Simulation summary

With r²SCAN+rVV10, we obtain for (Li, In) co-doped layered hexagonal ZnO with 25% Li and 25% In on the cation sites, layers held flat (stress-free, Zn<sub>24</sub>Li<sub>12</sub>In<sub>12</sub>O<sub>48</sub> SQS supercell, one configuration) a volume per cation site of 23.52 Å³ and a c/a ratio of 1.275.

Calculations on layered hexagonal GaN doped with 4.17 cat% Fe, held flat (stress-free, Ga<sub>46</sub>Fe<sub>2</sub>N<sub>48</sub> SQS supercell, one configuration) with r²SCAN+rVV10 yield a volume per cation site of 22.21 Å³, a c/a ratio of 1.419 and a net spin moment of the cell (from a start with parallel spins) of 10 μB.

With r²SCAN+rVV10, we obtain for layered hexagonal ZnO doped with 16.7 cat% Co, held flat (stress-free, Zn<sub>40</sub>Co<sub>8</sub>O<sub>48</sub> SQS supercell, one configuration) a volume per cation site of 22.37 Å³, a c/a ratio of 1.296 and a net spin moment of the cell (from a start with parallel spins) of 24 μB.

Calculations on orthorhombic antipolar ZrO<sub>2</sub> (space group No. 61, Pbca) containing gallium on 6.25% of its cation sites and charge-balancing oxygen vacancies on 1.56% of its O sites (Zr<sub>30</sub>Ga<sub>2</sub>O<sub>63</sub> SQS supercell, one configuration, matched to the polar phase's (111) plane at +3% biaxial strain, own lowest-energy orientation) with r²SCAN+rVV10 yield a volume per cation site of 34.59 Å³ and a mean in-plane stress (positive if tensile) of 9.1 GPa.

Calculations on gadolinium-doped HfO<sub>2</sub> in the polar Pca2_1 phase, Gd on 6.25% of cation sites with compensating V_O on 1.56% of O sites ((111) epitaxial film, biaxial strain of -1%, alloy modelled by one Hf<sub>30</sub>Gd<sub>2</sub>O<sub>63</sub> SQS, spatially uniform switching by oxygen transit through the metal planes, via Pbcm) with r²SCAN+rVV10 (remark: 4f levels left out) yield a volume per cation site (at the transition state) of 32.67 Å³ and a theoretical band gap (at the transition state) of 3.81 eV.

With r²SCAN+rVV10, we obtain for polar orthorhombic Hf<sub>0.5</sub>Zr<sub>0.5</sub>O<sub>2</sub> (Pca2₁) with C on 1.56% of anion sites, charge-compensated by vacancies on 1.56% of O sites (zero stress, single Hf<sub>16</sub>Zr<sub>16</sub>CO<sub>62</sub> SQS, homogeneous polarization switching via the tetragonal phase) a volume per cation site (at the transition state) of 33.59 Å³ and a theoretical band gap (at the transition state) of 3.17 eV.

Calculations on neodymium-doped HfO<sub>2</sub> in the polar Pca2_1 phase, Nd on 6.25% of cation sites with compensating V_O on 1.56% of O sites ((001) thin film, in-plane biaxial strain -2%, one Hf<sub>30</sub>Nd<sub>2</sub>O<sub>63</sub> quasirandom supercell, homogeneous ferroelectric switching with the path passing through the tetragonal polymorph) with r²SCAN+rVV10 (remark: the tetragonal structure is distorted; 4f levels left out) yield a volume per cation site (at the transition state) of 32.88 Å³ and a theoretical band gap (at the transition state) of 4.64 eV.

With r²SCAN+rVV10, we obtain for wurtzite AlN with Mg on 8.33% of the cation sites and Hf on 8.33% of the cation sites ((0001) film at -1% biaxial strain, one quasi-random Al40Mg4Hf4N48 cell, uniform polarization reversal through the layered hexagonal structure) a volume per cation site (at the transition state) of 19.33 Å³, a c/a ratio (at the transition state) of 1.443 and a theoretical band gap (at the transition state) of 2.34 eV.

With r²SCAN+rVV10, we obtain for polar o-HfO<sub>2</sub> co-doped on the cation sublattice with Y (6.25%) and Nb (6.25%) ((001) film, +2% biaxial strain, Hf<sub>28</sub>Y<sub>2</sub>Nb<sub>2</sub>O<sub>64</sub> SQS cell, homogeneous polarization switching with polar and spacer layers interchanged) a volume per cation site (at the transition state) of 34.54 Å³ and a theoretical band gap (at the transition state) of 3.65 eV.

With r²SCAN+rVV10, we obtain for polar orthorhombic (Pca21) Hf0.5Zr0.5O2 with Mg on 6.25% of the cation sites and compensating vacancies on 3.12% of the O sites ((111) film at +2% biaxial strain, one quasi-random Hf15Zr15Mg2O62 cell, uniform polarization reversal through the tetragonal structure) (remark: the tetragonal structure is distorted) a volume per cation site (at the transition state) of 33.93 Å³ and a theoretical band gap (at the transition state) of 4.42 eV.

With r²SCAN+rVV10, we obtain for Mg/W co-doped rocksalt GaN with 6.25% Mg and 2.08% W on the cation sites (stress-free, Ga<sub>44</sub>Mg<sub>3</sub>WN<sub>48</sub> SQS supercell, one configuration) a volume per cation site of 18.83 Å³.

Calculations on Be/Ti co-doped rocksalt AlN with 16.7% Be and 16.7% Ti on the cation sites (stress-free, Al<sub>32</sub>Be<sub>8</sub>Ti<sub>8</sub>N<sub>48</sub> SQS supercell, one configuration) with r²SCAN+rVV10 yield a volume per cation site of 16.72 Å³.

With r²SCAN+rVV10, we obtain for wurtzite-structure GaN containing 8.33 at.% magnesium and 8.33 at.% hafnium relative to total cations ((0001) film, equibiaxial strain +2%, one SQS realization (Ga<sub>40</sub>Mg<sub>4</sub>Hf<sub>4</sub>N<sub>48</sub>), lowest unconstrained path found for polarization switching in 48 f.u.) a volume per cation site (at the transition state) of 24.35 Å³, a c/a ratio (at the transition state) of 1.575 and a theoretical band gap (at the transition state) of 1.90 eV.

Calculations on wurtzite GaN with Mg on 16.7% of the cation sites and Si on 16.7% of the cation sites ((0001) film at -2% biaxial strain, one quasi-random Ga32Mg8Si8N48 cell, lowest unconstrained path found for polarization reversal in 48 formula units) with r²SCAN+rVV10 yield a volume per cation site (at the transition state) of 22.08 Å³, a c/a ratio (at the transition state) of 1.709 and a theoretical band gap (at the transition state) of 2.27 eV.

With r²SCAN+rVV10, we obtain for polar orthorhombic Hf<sub>0.5</sub>Zr<sub>0.5</sub>O<sub>2</sub> (space group 29) with a cation-site Ce fraction of 6.25% ((001) thin film, in-plane biaxial strain +3%, one Hf<sub>15</sub>Zr<sub>15</sub>Ce<sub>2</sub>O<sub>64</sub> quasirandom supercell, homogeneous ferroelectric switching with the path passing through the tetragonal polymorph) (remark: the tetragonal structure is no minimum here, so the path may pass by others) a volume per cation site (at the transition state) of 35.66 Å³ and a theoretical band gap (at the transition state) of 2.35 eV.

Calculations on magnesium-doped Hf<sub>0.25</sub>Zr<sub>0.75</sub>O<sub>2</sub> in the polar Pca2_1 phase, Mg on 6.25% of cation sites with compensating V_O on 3.12% of O sites (stress-free, Zr<sub>23</sub>Hf<sub>7</sub>Mg<sub>2</sub>O<sub>62</sub> SQS supercell, one configuration) with r²SCAN+rVV10 yield a volume per cation site of 33.63 Å³ and a mean polar displacement of the anions from their fluorite sites of 0.243 Å.

Calculations on polar orthorhombic (Pca21) HfO2 with La on 12.5% of the cation sites and compensating vacancies on 3.12% of the O sites, with the dopants filling adjacent cation planes in turn, normal to the polar phase's c axis (stress-free, Hf28La4O62 cell, uniform polarization reversal through the tetragonal structure) with r²SCAN+rVV10 (remark: the polar phase is strongly distorted; the tetragonal structure is no minimum here, so the path may pass by others) yield a volume per cation site (at the transition state) of 34.90 Å³ and a theoretical band gap (at the transition state) of 3.60 eV.

With r²SCAN+rVV10, we obtain for polar orthorhombic Hf<sub>0.5</sub>Zr<sub>0.5</sub>O<sub>2</sub> (space group 29) with a cation-site Ti fraction of 12.5% ((001) film, 0% biaxial strain, Hf<sub>14</sub>Zr<sub>14</sub>Ti<sub>4</sub>O<sub>64</sub> SQS cell, homogeneous polarization switching with polar and spacer layers interchanged) a volume per cation site (at the transition state) of 33.05 Å³ and a theoretical band gap (at the transition state) of 3.49 eV.

Calculations on (In, Lu) co-doped layered hexagonal AlN with 4.17% In and 4.17% Lu on the cation sites, layers held flat (stress-free, Al<sub>44</sub>In<sub>2</sub>Lu<sub>2</sub>N<sub>48</sub> SQS supercell, one configuration) with r²SCAN+rVV10 yield a volume per cation site of 20.29 Å³ and a c/a ratio of 1.266.

Calculations on orthorhombic antipolar HfO<sub>2</sub> (space group No. 61, Pbca) containing aluminum on 12.5% of its cation sites and charge-balancing oxygen vacancies on 3.12% of its O sites (Hf<sub>28</sub>Al<sub>4</sub>O<sub>62</sub> SQS supercell, one configuration, matched to the polar phase's (111) plane at -2% biaxial strain, own lowest-energy orientation) with r²SCAN+rVV10 yield a volume per cation site of 31.76 Å³ and a mean in-plane stress (positive if tensile) of -3.9 GPa.

Calculations on polar orthorhombic (Pca21) HfO2 with La on 6.25% of the cation sites and compensating vacancies on 1.56% of the O sites ((111) film at -1% biaxial strain, one quasi-random Hf30La2O63 cell, uniform polarization reversal through the tetragonal structure) with r²SCAN+rVV10 (remark: the tetragonal structure is distorted) yield a volume per cation site (at the transition state) of 33.95 Å³ and a theoretical band gap (at the transition state) of 4.21 eV.

With r²SCAN+rVV10, we obtain for wurtzite-structure AlN containing 16.7 at.% magnesium and 16.7 at.% hafnium relative to total cations (Al<sub>32</sub>Mg<sub>8</sub>Hf<sub>8</sub>N<sub>48</sub> SQS (one configuration), (0001) film strained biaxially by -2%, homogeneous +P to -P or reverse switching through the layered hexagonal structure) a volume per cation site (at the transition state) of 20.15 Å³, a c/a ratio (at the transition state) of 1.460 and a theoretical band gap (at the transition state) of 1.32 eV.

With r²SCAN+rVV10, we obtain for magnesium-doped Hf<sub>0.25</sub>Zr<sub>0.75</sub>O<sub>2</sub> in the polar Pca2_1 phase, Mg on 3.12% of cation sites with compensating V_O on 1.56% of O sites (stress-free, Zr<sub>24</sub>Hf<sub>7</sub>MgO<sub>63</sub> SQS supercell, one configuration) a volume per cation site of 33.71 Å³ and a mean polar displacement of the anions from their fluorite sites of 0.273 Å.

Calculations on yttrium-doped wurtzite AlN (33.3% of cation sites) (Al<sub>32</sub>Y<sub>16</sub>N<sub>48</sub> SQS (one configuration), (0001) film strained biaxially by -3%, homogeneous +P to -P or reverse switching through the layered hexagonal structure) with r²SCAN+rVV10 yield a volume per cation site (at the transition state) of 25.71 Å³, a c/a ratio (at the transition state) of 1.737 and a theoretical band gap (at the transition state) of 1.95 eV.